Computed values

[r2SCAN+D3] L12 TmIn3: a = 4.544 Å; vs experiment: a = 4.561 Å (ordered Cu3Au type)
[vdW-DF3-opt2] diamond cubic Si (Fd-3m): longitudinal sound speed c_l = 8.70 km s⁻¹, S-wave velocity V_S = 5.20 km s⁻¹, Debye temperature θ_D = 626 K; vs experiment: longitudinal speed of sound 9 km/s (293 K), transverse speed of sound 5.33 km/s, Debye temperature 645 K (diamond, 300 K)
[AM05] CuAl2-type iron digermanide: cell volume per atom = 13.7 A^3/atom
[r2SCANh] MnGeAs2 (I-42d): spin moment of manganese = 4.25 μB